Compound; Symmetry; System; Functional; Remark; Result
gas-phase ligand exchange NiCp(NO) + Al(CH3)3 → Ni(CH3)(NO) + Al(CH3)2Cp; -; -; PW6B95-D3(BJ)//ωB97X-D3(BJ); "not checked against measurements; spin-contaminated"; enthalpy of the singlet transition state for step 1 of 2 relative to the separated reactants at 298 K -3.6 kJ/mol
Ge dangling bond backed by two Si and one Ge near the interface of SiO₂ on relaxed Si₀.₂₅Ge₀.₇₅(001); -; 0.9 Å into the Si0.25Ge0.75 from interface 1, total charge +1, reaction: Ge-H → bare Ge + H in a nearby bond; HISS; "one path at one site in one model; an end point may not be fully relaxed; the products have a lower arrangement; the same calculation in HSE06 missed its lab check"; E_FS relative to neutral passivated site + hole at Si₀.₂₅Ge₀.₇₅ VBM 2.18 eV
the transition state for diffusion of N into the Mo/Si-terminated tetragonal MoSi2(110) surface; -; the most weakly bound atom of an adsorbed layer of 9.3 N atoms/nm² (5 per cell), with the others left on the surface, between its most stable site up to 2.15 Å deep and that 2.15 to 4.3 Å deep; rev-vdW-DF2; the layer reconstructs the surface, and other reconstructions may be lower; "largest shift in a host atom's position caused by all nitrogen atoms in the cell 1.35 Å; total strain energy of the substrate in the simulation cell, arising from all its N atoms 4.22 eV"
Ge(100)-(2×1) with every dimer capped by one OH and one H, the OH groups aligned on one side of the row; -; "surface O atom (bonded to H and Ge, and to Hf of the adsorbate; 0.1 Å above the adsorbate-free surface's top heavy atom) beside reacted HfCl4 (split into Cl3HHfO (with OH from the slab, on O) and Cl (on Ge)), θ = 0.78 nm⁻²"; HSE06 ΔSCF on r2SCAN+rVV10 geometries; "its lab check passed, but had no case like this; other products may be lower"; binding energy E_b of the oxygen 1s level with respect to the vacuum level of the surface without adsorbates (calibrated to one measured line) 537.07 eV
zircon-type ZrSiO₄; -; Al_Si–F_O, charge state 0; r2SCAN; such values missed their lab check; "initial-state ΔBE(O 1s) vs. defect-free crystal (single atom at r = 4.1 Å from defect center) -0.05 eV; initial-state ΔBE(O 1s) vs. defect-free crystal (single atom at r = 4.9 Å from defect center) 0.29 eV"
lone cobalt adatom on a pseudomorphic Au monolayer film on Ru(0001); -; -; transition-state theory on r2SCAN+rVV10; "not checked against measurements; a lower route may have been missed; the added element's arrangement is assumed; the prefactor is assumed, and may be tenfold off"; "surface exchange rate per path for the adatom at 25 °C 0.0081 s⁻¹; surface exchange rate per path for the adatom at 100 °C 6.5 s⁻¹; surface exchange rate per path for the adatom at 250 °C 14000 s⁻¹; surface exchange rate per path for the adatom at 400 °C 930000 s⁻¹"
hafnium(IV) silicate; I4₁/amd; Al_Si–B_Si, charge -1, spin 1/2, about Cs symmetry, nucleus: O with 1 B at 1.45 Å and 2 Hf at 2.13 to 2.25 Å, 2.5 Å from the atom with the most spin, mean of 2 alike; r2SCAN on HSE06 geometries; in a test radical the isotropic part was over 25% off the all-electron value; "¹⁷O hyperfine coupling (A_xx + A_yy + A_zz)/3 -7.25 MHz; A_dip(¹⁷O) (A∥ = A_iso + 2A_dip) -11.8 MHz"
hydrolytic cleavage of the silicon–germanium bond of the SiGe model compound SiH(GeH₃)(OH)-GeH₃ by H₃O⁺ in aqueous acid; -; direct reaction in 1 M etchant without forming an adduct, 3 extra explicit solvent waters; r2SCAN-D4/SMD//B3LYP-D4; "this method missed its lab check; the change with temperature is unreliable; probably too high, as the hydronium must stay beside the bond; ωB97M-V's barriers for Ge and SiGe are far above those from measured etch rates"; "log10 of the per-bond transition state theory rate in s⁻¹ at 80 °C in 1 M etchant -8.5; log10 of the per-bond transition state theory rate in s⁻¹ at 160 °C in 1 M etchant -6.6"
interstitial O atom in the vicinity of the a-Al₂O₃/a-In₃GaZn₂O₈ interface; -; 2.4 Å into amorphous In₃GaZn₂O₈ from interface 1, bonded to 2 Ga + 1 O at charge +2 and to 2 Ga + 1 Zn at charge -2; HISS; "one site in one model; the defect moves or rebonds away from this site; not converged with the cell's size; its depth differs with its charge; the same calculation in HSE06 missed its lab check"; disproportionation energy U_eff for 2 D^q → D^(q+1) + D^(q−1), q = -1 -1.66 eV
iridium; Fm-3m; randomly distributed substitutional Ti on Ir sites, defect-to-lattice-site ratio 5.8:100, frozen ions, orientationally averaged; r2SCAN + Kubo-Greenwood on PBEsol geometries; spin-orbit coupling, which is left out, would probably raise it; "residual electrical resistivity 19.3 micro-ohm cm; specific residual resistivity of the defects ρ_0/c 3.3 μΩ cm per % of sites"
niobium trialuminide; I4/mmm; interstitial S (Sᵢ) diffusion, slowest diffusion direction, almost isotropic; r2SCAN + harmonic transition-state theory; "not checked against measurements; most of the impurity would be trapped at vacancies, so a measured diffusivity would be lower; reaching this path from the most stable site may cost more"; "log₁₀[D(100 °C)/(m² s⁻¹)] -21.3; log₁₀[D(400 °C)/(m² s⁻¹)] -14.1; log₁₀[D(800 °C)/(m² s⁻¹)] -10.9; Arrhenius activation energy E_a of diffusion at 400 °C 1.19 eV; log₁₀[D₀/(m² s⁻¹)] at 400 °C -5.2"
hydroxylated (001) surface of anatase TiO₂ with 4.7 terminal OH groups per nm²; -; "Ti atom (in C3H9O3Ti; bonded to 3 O, and to 2 O of the surface) of the adsorbed product of the step O-H* + Ti(OMe)4 → O-Ti(OMe)3* + MeOH, θ = 0.78 nm⁻²"; r2SCAN on r2SCAN+rVV10 geometries; "the real surface's full reconstruction is left out; the product may have lower forms"; "atoms-in-molecules (AIM) charge on Ti in the ground state 2.27 e; Bader charge on Ti in the core-hole state, including the charge of the hole 2.06 e; Bader electrons gained by the adsorbate upon core-hole creation (overestimates the charge transfer) 0.49"
monoclinic hafnium(IV) oxide; P2₁/c; Mg_Hf–Sc_Hf, charge 0, spin 1/2, about C1 symmetry, nucleus: Mg with 7 O at 2.00 to 2.44 Å, part of the defect, 2.44 Å from the atom with the most spin; r2SCAN on HSE06 geometries; the isotropic part lacks core polarization; "isotropic part of the ²⁵Mg hyperfine tensor 0.66 MHz; axial component b of the ²⁵Mg hyperfine tensor (A_∥ = A_iso + 2b) -0.24 MHz"
TiN(001)–monoclinic HfO₂(010)–TiN(001) sandwich structure; -; "O atom (bonded to 1 Si at 1.68 Å and 2 Hf at 2.15 to 2.31 Å; bonded to the added Si; 2.1 Å into the monoclinic HfO2(010) from the electrode's outer plane) at Si on Ti's site (0.5 Å outside the electrode's outer plane) in a stack"; r2SCAN ΔSCF; "atoms' shifts narrowly missed their lab check; one small model of the interface; the stack has a lower, rebuilt form"; O 1s core-level shift relative to the same atom in the defect-free structure 1.08 eV
carborundum; P6₃mc; C-site S impurity at the basal 90° Shockley partial dislocation with Si core, 4H polytype, Burgers vector 1/3⟨1-100⟩, line along ⟨11-20⟩, glide plane (0001), core structure: glide set, with the single-period reconstruction, one defect per 12.3 Å of line; r2SCAN; not checked against measurements; "charge transition level ε(+2/0) at the dislocation core, relative to the bulk VBM 1.49 eV; +2/+1 charge-state transition energy in the bulk crystal, away from the dislocation, referenced to the bulk valence band edge 2.11 eV; +1/0 charge-state transition energy in the bulk crystal, away from the dislocation, referenced to the bulk valence band edge 2.38 eV"
gaseous Co(SiCl3)(CO); -; name: carbonyl(trichlorosilyl)cobalt; G0W0@ωB97X-D3(BJ)//ωB97X-D3(BJ); not checked against measurements; "binding energy of occupied level 19, counted from the highest, with levels of like energy grouped 20.7 eV; binding energy of occupied level 20, counted from the highest, with levels of like energy grouped 24.4 eV; binding energy of occupied level 21, counted from the highest, with levels of like energy grouped 25.4 eV; binding energy of occupied level 22, counted from the highest, with levels of like energy grouped 36.8 eV"
cristobalite-like germanium(IV) selenide; I-42d; point defect Nᵢ; r2SCAN+rVV10; this charge state isn't settled; closest nitrogen–germanium distance, charge state -3 1.88 Å
a regular Si-Si bond with added 2 Cl near the interface of nitrided SiO2 on Si(001); -; 1.2 Å into the Si from interface 1; r2SCAN; "one site in one model; the defect moves or rebonds away from this site; not checked against measurements"; "reaction energy ΔE for passivation with a reservoir of Cl₂ molecules (Fermi level in the middle of the silicon band gap, negative when exothermic) -1.04 eV; passivation reaction energy (negative if exothermic) from 2 HCl, releasing H2 (Fermi level at mid-gap of Si) 0.89 eV"
gas-phase dissociation CrO2(OH)(OtBu) → CrO2(OtBu) + OH; -; -; B2GP-PLYP-D3(BJ)//ωB97X-D3(BJ); "not checked against measurements; the double hybrid and the other functionals disagree; spin-contaminated"; bond dissociation energy (BDE) at 0 K 6.10 eV
amorphous GeSe; -; one H2 molecule, at one cell's lowest site, centred 3.42 Å from the nearest atom of the undisturbed glass, closest contact H to Se 3.21 Å, at rest; r2SCAN+rVV10; a learned potential made the glass; "overall charge on the molecule by Bader partitioning -0.02 e; separation of the bonded atoms in the molecule 0.748 Å; Δr_max of the host atoms 0.04 Å; glass strain energy 0.00 eV"
interstitial hydrogen near the interface between amorphous SiO₂ and monolayer MoS₂; -; 7.7 Å inside a-SiO₂ from interface 2, coordinated by 1 O (q = +1) or 1 Si (q = -1); HSE06+D3(BJ); one site in one model; "net spin magnetic moment in charge state 0 1 μ_B; intrinsic atomic orbital (IAO) partial charge of H in charge state 0 0.01 e; largest Hirshfeld-projected spin on any one atom, an H atom, charge state 0 0.85 μ_B"
Cl occupying an interfacial Si site in the coincidence-matched Si-terminated CoSi₂(111)/Ta-terminated WC-type TaN(0001) heterostructure; -; A = 0.86 nm² per solute, coincidence lattice of 7:12 surface meshes, azimuthal rotation 10.9°, TaN strained by -2.2% and -2.2%; PBEsol; "the same calculation in r2SCAN missed its lab check; an idealized interface, with no sites tried inside the TaN; the conductor would break within itself first"; Rice-Wang strengthening energy per solute atom (positive = strengthening, negative = embrittling), solute remaining on the CoSi₂ surface -2.03 eV
one HCl molecule on free-standing monolayer H-phase MoS₂ with a seven-atom vacancy of one Mo and its six S neighbours; -; -; HSE06-D3(BJ) on r2SCAN+rVV10 geometries; "r2SCAN+rVV10 missed its lab check on the few such cases measured; the molecule can also react with the sheet"; E_ad at the equilibrium physisorption distance (negative means bound) -0.317 eV
formation of NH₃ and AlFCl₂(H₂O) from HF and AlCl₂(NH₂)(H₂O) in aqueous solution; -; 1 mol dm⁻³ in pure water, undissociated forms, no explicit solvent; PBE0-D3(BJ)/SMD//B3LYP-D4; "checked against only a few measurements; the continuum hydrates HF too weakly"; Gibbs free energy change for the reaction at 25 °C -12.4 kJ/mol
Al(C₂H₅)₂I* → Al(C₂H₅)₂* + I* on Al/Cu-terminated θ-CuAl₂(101); -; -; RPBE//rev-vdW-DF2; "no saddle was found on the path; the top lies below the separated reactants or products"; peak energy of the proposed reaction pathway with respect to the gaseous reactant -0.56 eV
clean Cu(111); -; "W atom (in C5O5W; bonded to 5 C, and to 2 Cu of the surface) of the adsorbed product of the step W(CO)6 → W(CO)5* + CO*, θ = 1.14 nm⁻²"; PBEsol ΔSCF on r2SCAN+rVV10 geometries; "its lab check passed, but had no case like this; its calibration, in a metal, may not carry over; the product may have lower forms; less sure for a transition metal in a compound"; E_B(W 4f7/2) (E_F = 0, calibrated to one experimental line) 31.23 eV
hydroxyl-terminated α-Al₂O₃(0001) (15.3 μ-OH/nm²); -; band of the O-H stretch of weakly hydrogen-bonded OH bonded to two Al and Mo (one mode per cell) at the reacting site before the step O-H* + (O)2MoF4* → (O)3MoF3* + HF (earlier: MoF6 binds at O-H and loses F as HF, then the grafted group loses F as HF to another O-H), in-plane cell area of 1.4 nm²; PBEsol; such values missed their lab check in r2SCAN+rVV10; harmonic vibrational wavenumber ν̃ 3613 cm-1
Pca2₁ HfO₂ with 12.5% Gd on cation sites and 6.25% F on anion sites; -; fully relaxed, one Hf₂₈Gd₄O₆₀F₄ SQS, uniform switching through the tetragonal P4_2/nmc structure; HSE06 on r2SCAN+rVV10 geometries; not checked against measurements; energy barrier to polarisation reversal, ΔE_b 79.8 meV per formula unit
Al3Hf; I4/mmm; free-standing 0.66 nm thick (001) film, D022 structure, 3 atomic layers, both faces Al-terminated, 300 K, current along [110]; RPBE on rescaled r2SCAN geometries; not checked against measurements; "ballistic electrical conductance per unit transverse length 4.83 G₀/nm; area-specific ballistic conductance G_bal/A 0.556 ×10¹⁵ S/m²; specific ballistic conductance (G/A) divided by its bulk value 1.22; fraction of bulk conductivity at the same constant scattering time 0.885"
a Ga vacancy near the interface of Al2SiO5 on GaN(0001); -; 3.5 Å into the GaN from interface 1, the Ga face, (0001), of GaN against Al2SiO5, at a site bonded to 4 N; HSE06; "one site in one model; the defect moves or rebonds away from this site; includes a wider rearrangement of the stack; not converged with the cell's size; this method missed its lab check; includes rebonding"; mass-weighted atomic displacement on charge capture or emission, ΔQ (+2/-2) 20.3 amu^½ Å
amorphous In-Zn oxide (In:Zn = 2:1); -; O atom (bonded to 3 In and 1 Zn at 1.91 to 2.46 Å), defect-free, quenched sample 6; LAK on r2SCAN geometries; "such values missed their lab check; a learned potential made the glass"; C_Q (e²qQ/h) of ¹⁷O 3.17 MHz
dissociation of adsorbed SiH₂Cl₂ into adsorbed SiHCl₂ and H on the F-covered, Si-terminated Mo₃Si(110) surface (14.8 F nm⁻²); -; in-plane cell area 1.35 nm²; harmonic transition-state theory on optB88-vdW//rev-vdW-DF2; "the same calculation in rev-vdW-DF2 missed its lab check on clean surfaces' barriers; the surface itself rearranges; the layer rearranges into a lower form than its reference; it may split as it lands; the layer has a lower arrangement that the search missed; counts from the reactant's rearranged layer; may include a further rebuilding of the surface"; "log10(k_1/s⁻¹), forward step, T = 200 °C -5.0; log10(k_1/s⁻¹), forward step, T = 300 °C -2.1; log10(k_1/s⁻¹), forward step, T = 400 °C 0.0"